As3Ga3In2P2 (space group R3m) was studied in HSE (remark: doubtful: it includes the strain energy of another functional's geometry), where its E_form equals -0.39 eV/atom.
Within HSE, AlLu3 (space group Pm-3m) (remark: doubtful: it includes the strain energy of another functional's geometry) is found to have an E_form of -0.18 eV/atom.
Within GGA-PBEsol, Ag3BaYZn (space group Cc) is found to have an E_form of -0.22 eV/atom.
Within r²SCAN+D3(BJ), BiIZn (space group Cmcm) is found to have an E_form of -0.38 eV/atom.
In5GaP4Bi2 (space group P3m1) was studied in PET-MAD-S 1.6 (machine-learned potential), where its E_form equals -0.19 eV/atom.
Within TPSS, C3Ge5 (space group R3m) (remark: doubtful: it includes the strain energy of another functional's geometry) is found to have an E_form of 0.46 eV/atom.
Within r²SCAN+SOC, RbYSnBr6 (space group P312) is found to have an E_form of -1.82 eV/atom.
Y2GeBr2 (space group R-3m) was studied in vdW-DF3-opt1 (remark: doubtful: it includes the strain energy of another functional's geometry), where its E_form equals -1.70 eV/atom.